crystal & symmetry & system & theory & remark & result \\
\hline
the reaction MoO2(acac)2* → MoO2(acac)* + acac* on Mo(110) precovered with 4.6 NH per nm² & - & 1.75 nm² cell, acac: acetylacetonate & harmonic transition-state theory on optB88-vdW//rev-vdW-DF2 & the same calculation in rev-vdW-DF2 missed its lab check on clean surfaces' barriers; only an estimate, as no saddle converged; may be too fast, as any rise to the separated fragments isn't counted & log10 of the forward rate constant in s⁻¹ (200 °C) -4.2; log10 of the forward rate constant in s⁻¹ (300 °C) -1.0; log10 of the forward rate constant in s⁻¹ (400 °C) 1.3; log10 of the reaction probability per collision from the gas (300 °C, if the layer doesn't block it) 0.0 \\
H_i near the a-SiO$_2$/1L-MoS$_2$ interface & - & 0.4 Å into the monolayer MoS2 from interface 1, bonded to 1 O at charge +1, bonded to 1 S at charge -1 & HSE06+D3(BJ) & one site in one model & net spin moment (charge state -1) 0.00 μB; length of the H atom's shortest bond, to S (charge state -1) 1.395 Å; intrinsic atomic orbital (IAO) charge of the H atom (charge state -1) 0.02 e \\
baddeleyite (zirconium(IV) oxide) & - & nearest-neighbor C$_\text{O}$–Nb$_\text{Zr}$ pair, in its lowest form at each charge & DD-r²SCAN & not checked against measurements & lowest principal value of the elastic dipole (positive if it expands the crystal) (charge +3, Fermi level at the valence band top) -5.3 eV; middle principal value of the elastic dipole (positive if it expands the crystal) (charge +3, Fermi level at the valence band top) 1.5 eV; highest principal value of the elastic dipole (positive if it expands the crystal) (charge +3, Fermi level at the valence band top) 7.6 eV \\
F⁻-induced Hf–O bond scission in the HfO$_2$ model cluster Hf(OH)$_3$-OHf(OH)$_3$ in water & - & 3 further explicit waters, etchant at 1 mol/L, a path on which the metal first binds the new group & LC-ωPBE-D3(BJ)/SMD//B3LYP-D4 & this method missed its lab check; the change with temperature is unreliable; the metal has fewer neighbors than in many solids, so may react far more easily than its film; the metal may hold too few waters; ωB97M-V's barriers on metals are below measured ones; forms with a further bridge, which can be much lower, were left out & log10 of the Eyring rate per bond in s⁻¹ (80 °C, 1 mol/L of etchant) 3.9 \\
polar orthorhombic (Pca21) ZrO$_2$ with Ga on 12.5% of the cation sites and compensating vacancies on 3.12% of the O sites & - & (111) film at 0% biaxial strain, one quasi-random Zr28Ga4O62 cell & r²SCAN+rVV10 & the polar phase is strongly distorted & volume per cation site 33.71 Å³; mean polar displacement of the anions from their fluorite sites 0.178 Å; mean in-plane stress (positive if tensile) 0.2 GPa \\
a shorted capacitor of polar (Pca21) HfO2 (001) between Ti(0001) electrodes & - & 8 cation planes thick, hcp Ti strained to fit the film, abrupt single-domain model, polarization counted from cubic fluorite & r²SCAN+rVV10 & not checked against measurements & out-of-plane electric field in the film (negative if it opposes the polarization) -1.8 MV/cm \\
normal spinel magnesium aluminium oxide & - & Ru$_\text{Mg}$ defect, with the pure elements as reservoirs & r²SCAN with HSE06 band edges & not checked against measurements & formation energy with Fermi level in mid gap 7.60 eV; most stable charge with Fermi level in mid gap 1 e \\
In-Ga-O in the amorphous phase (In:Ga at. ratio 1:5) & - & In atom (neighbours O at 2.06, 2.08, 2.15, 2.18 and 2.23 Å; nearest metal Ga at 3.06 Å; 2.29 Å from the defect) at an O vacancy (charge +2; the missing O was bonded to 1 In and 2 Ga; nearest metals Ga at 2.1 Å, In at 2.3 Å, Ga at 3.1 Å, Ga at 3.5 Å and In at 3.6 Å) & HSE06 ΔSCF on r²SCAN geometries & not checked against measurements; a learned potential made the glass; without the cell's charged background, about 0.2 eV higher per unit of positive charge & core-level In 3d binding-energy shift (relative to its element's mean in the defect-free film) 0.68 eV \\
nickel & Fm$\bar{3}$m & ledge along [010] on the (100)-oriented surface, unreconstructed, one layer high, from the vicinal (501) surface with terraces 8.7 Å wide, mean over the Ni atoms with 8 neighbours within 2.94 Å & PBEsol & - & outward displacement from the bulk site (normal to the vicinal surface) -0.06 Å; mean change in its bond lengths from the bulk -1.2 %; centre of its occupied d states (relative to the Fermi level) -1.72 eV; atomic magnetic moment 0.73 μB \\
clean NiSi(010) slab (Miller indices referred to the Pnma cell with b shortest) & - & Co atom (bonded to H and 6 C, and to 2 Si of the surface) of intact adsorbed CoCp2, coverage 0.89 per nm² & r²SCAN+rVV10 & the thin slab distorts; the surface is metastable, as it has a lower form; partly dissociated, with a bond stretched by over 18%; a bond of the surface opens & bond length Co-H 1.67 Å; shortest bond length Co-C 2.07 Å; longest bond length Co-C 2.13 Å; shortest bond length Co-Si (to the surface) 2.29 Å; longest bond length Co-Si (to the surface) 2.41 Å; height above the adsorbate-free surface's top heavy atom 1.8 Å \\
bare Au(111) & - & ordered monolayer of the amine C6H7N (R-NH2 → RNH2*, R = phenyl), 4.58 molecules per nm², 2 per cell & rev-vdW-DF2 & without the herringbone reconstruction; no molecule is bonded to the surface & mean number of bonds to the surface 0.0 per molecule \\
elemental iron & Im$\bar{3}$m & interstitial Cl (Cl$_\text{i}$) diffusion, ferromagnetic, at the highest saddle for diffusion in three dimensions, Cl next to 6 Fe & RPBE & rough, from a coarse k-mesh & relaxation volume 25.1 Å³ \\
gas-phase dissociative ionization e⁻ + La(NH2)(NMe2)2 → La(NH2)(NMe2) + NMe2⁺ (rearranged) + 2 e⁻ & - & - & PBE0-D3(BJ)//ωB97X-D3(BJ) & not checked against measurements & thermochemical threshold energy at 0 K 9.22 eV \\
Mg at the Σ5 (210)[001] symmetric tilt grain boundary in fcc Al & - & substituting for Al, 2.8 solute atoms per nm² & PBEsol + Landauer transport & the same calculation in r2SCAN missed its lab check on pure metals' clean boundaries; may not be converged & specific resistance added to the clean boundary's 0.108 fΩ m²; specific resistance 0.494 fΩ m²; mean electron reflection probability 42.4 %; Landauer conductance per area 0.8592 ×10¹⁵ S/m² \\
reaction AlCl3* → AlCl2* + Cl* on Al-terminated γ-TiAl(110) precovered with 8.8 Cl per nm² & - & 1.37 nm² cell & harmonic transition-state theory on rev-vdW-DF2 & this method missed its lab check on clean surfaces' barriers; the layer has a lower arrangement that the search missed; the surface itself rearranges; the layer rearranges into a higher form than its reference, and a lower one may exist; the search may have missed a lower arrangement of the layer; may include a further rebuilding of the surface; the layer is metastable; only an estimate, as no saddle converged; may be too fast, as any rise to the separated fragments isn't counted & log10 of the reaction probability per collision from the gas (300 °C, if the layer doesn't block it) -8.6 \\
quartz-type germanium(IV) oxide & - & nearest-neighbor Al$_\text{Ge}$–Y$_\text{Ge}$ pair, charge -1, spin 1/2, about C1 symmetry, nucleus: O with 1 Al at 1.72 Å and 1 Ge at 1.72 Å, 2.63 Å from the atom with the most spin & PBEsol on HSE06 geometries & - & isotropic ¹⁷O hyperfine coupling a 0.04 MHz; axial ¹⁷O hyperfine coupling b (A∥ = a + 2b) -11.8 MHz; quadrupole coupling eQVzz/h of ¹⁷O -5.80 MHz; net spin on the atom (in its Voronoi cell) 0.073 electrons \\
tetragonal rutile tin(IV) oxide & - & nearest-neighbor N$_\text{O}$–Zn$_\text{Sn}$ pair, charge +2, C1 symmetry, local vibrational mode: the 2nd highest of 2 found about its light atoms, an asymmetric O-N-O stretch & r2SCAN & - & share of the mode's kinetic energy (on the defect's N) 0.49; share of the mode's kinetic energy (on an O 1.38 Å from the defect's N) 0.16; share of the mode's kinetic energy (on an O 1.36 Å from the defect's N) 0.11; angle of the motion from the c axis (for the defect's N) 44 degrees \\
W-site V in amorphous W$_{36}$Si$_{14}$N$_{50}$ & - & mean over sites & r2SCAN & not checked against measurements; a learned potential made the glass; some hops don't start from their lowest state; some hops differ from the host atom's; sites were chosen for an easy hop of the host's atom & activation energy of the vacancy hop relative to W's own (barrier difference less binding) -0.43 eV \\
cubic yttrium sesquioxide & Ia$\bar{3}$ & interstitial Ni (Ni$_\text{i}$) diffusion, path: the lowest for long-range travel, charge 0 & r2SCAN & a rival form or path lies close; it may have changed its form; not checked against measurements & migration barrier at -2% biaxial strain in the (001) plane in the most favourable orientation 1.250 eV; migration barrier at +2% biaxial strain in the (001) plane in the most favourable orientation 1.309 eV \\
Si-N bond breaking by H2O (NH$_3$-assisted, aqueous, Si3N4 cluster model Si(NH$_2$)$_2$F-N(SiH$_3$)$_2$) & - & 3 further explicit waters, etchant at 1 mol/L, associative path & ωB97M-V/C-PCM//B3LYP-D4 & this method missed its lab check; the change with temperature is unreliable; probably overstates the barrier, as another protonated group would leave first; ωB97M-V's Si-N barriers are far below those from measured etch rates & log10 of the Eyring rate per bond in s⁻¹ (80 °C, 1 mol/L of etchant) 1.1 \\
amorphous phase of In-Ga-Zn-O with 1:2:1 cation stoichiometry & - & O atom (bonded to 3 Ga; 3.06 Å from the defect) at interstitial H (charge +1; as a hydroxyl; nearest metals Ga at 2.5 Å, Ga at 2.5 Å, Zn at 2.9 Å, In at 3.0 Å and In at 4.0 Å) & HSE06 on r²SCAN geometries & such values missed their lab check; a learned potential made the glass; includes a lasting rearrangement of the glass & quadrupole coupling C_Q of ¹⁷O 4.35 MHz \\
monoclinic HfO2(001) between TaN(001) electrodes & - & N atom (bonded to 1 Ta at 1.97 Å and 2 Hf at 2.02 to 2.08 Å; 0.2 Å from the defect's centre; 1.9 Å into the monoclinic HfO2(001) from the electrode's outer plane) at an O vacancy (2.0 Å into the monoclinic HfO2(001) from the electrode's outer plane) in a stack & PBEsol ΔSCF on r²SCAN geometries & atoms' shifts narrowly missed their lab check; one small model of the interface; the stack has a lower, rebuilt form; atoms move off their sites & core-level N 1s binding-energy shift (relative to the same atom without the defect) -0.57 eV; initial-state part of the N 1s shift (relative to the same atom without the defect) -0.82 eV; final-state (screening) part of the N 1s shift (relative to the same atom without the defect) 0.25 eV \\
the reaction SiIN(CH3)2* → SiN(CH3)2* + I* on Si-terminated Mo5Si3(110) & - & - & harmonic transition-state theory on RPBE//rev-vdW-DF2 & - & log10 of the forward rate constant in s⁻¹ (200 °C) 11.7; log10 of the forward rate constant in s⁻¹ (300 °C) 11.9; log10 of the forward rate constant in s⁻¹ (400 °C) 12.1; log10 of the backward rate constant in s⁻¹ (300 °C, per site at unit coverages) 4.2 \\
neutral complex [Hg(C$_2$H$_4$NO$_2$)$_2$] in water & - & seesaw, singlet, ligand bound by 2 amine N and 2 carboxyl O; ligand, in any protonation state: glycinate & ωB97M-V/SMD//B3LYP-D4 with 12 explicit outer waters & - & total intrinsic atomic orbital charge on the outer waters -0.15 e \\